Simulation summary

Formula  Symmetry  Method  Electrons per atom (filled shells, Rh 4d)  Band centre from the Fermi level (filled shells, Rh 4d) [eV]  Electrons per atom (filled shells, Mn 3d)  Band centre from the Fermi level (filled shells, Mn 3d) [eV]  Electrons per atom (filled shells, Ga 4s)  Band centre from the Fermi level (filled shells, Ga 4s) [eV]
Rh2MnGa  P4/mmm  DFT-r2SCAN  8.4  -2.76  5.5  -2.89  1.1  -7.58